Simulation summary

| Formula | Symmetry | Case | Theory | Remark | Result |
|---|---|---|---|---|---|
| V$_{6}$Sr$_{2}$BaO$_{15}$ | C2 | - | PBE+U | - | highest spin moment of any atom 1.010 Bohr magnetons |
| WVO$_{5}$ | I4mm | - | PBE | - | a-axis lattice constant 5.129 Å; lattice constant c 8.998 Å; density ρ 4.416 g/cm³; average distance from each atom to its closest neighbor 1.831 Å |
| Cd2SSe | P3m1 | P3m1 order with 50% unlike pairs | RPBE+D3 | doubtful: it includes the strain energy of another functional's geometry | total energy with respect to the P3m1 configuration with 33% unlike-atom pairs -0.329 meV/atom |
| AlGa$_{2}$As$_{3}$ | Imm2 | +0.75% (001) biaxial strain | PBE | - | strain energy per atom 0.886 meV/atom; ⟨σ$_{∥}$⟩ (tension positive) 0.783 GPa |
| Ru$_{5}$Nb$_{2}$Ta$_{2}$Ti | P4/mmm | under 2.5 GPa | PBEsol | - | calculated energy band gap 0.0 eV |
| ReNbS$_{2}$Se$_{2}$ | P3m1 | - | optB88-vdW | - | volume per atom 20 A^3/atom |
| Pd$_{6}$Ge$_{2}$Si | P$\bar{6}$ | +0.5% (0001) biaxial strain | PBEsol | - | electronic density of states near the Fermi level (within about 0.2 eV) 0.210 states/eV per atom |
| Sb$_{4}$S$_{4}$BrI$_{3}$ | Pm | - | PET-OMat-S+D3(BJ) (machine-learned potential) | - | E$_{f}$ -0.6 eV atom⁻¹ |